First-principles data

PBEsol predicts that the band of the antisymmetric Mo-Cl stretch of Cl bonded to Mo (one mode per cell) at the reacting site after the step O-MoCl4* + H2O → O-MoCl3(OH)* + HCl (earlier: MoCl5 binds at O-H and loses Cl as HCl) on hydroxylated α-cristobalite SiO₂(101) (single silanols, 4.9 OH/nm²) (cell covering 1.6 square nanometres) (remark: such values missed their lab check in r2SCAN+rVV10; the product may have lower forms; less sure, as it couples to atoms that were held) has a harmonic wavenumber of 393 cm-1.

HSE06 at r2SCAN's lattice predicts that a complex of substitutional tellurium and interstitial carbon in diamond cubic silicon [Fd-3m] (charge +2, C1 symmetry, local vibrational mode: the 2nd highest of 5) has a harmonic wavenumber (64-site cell, one k-point) of 730 cm-1.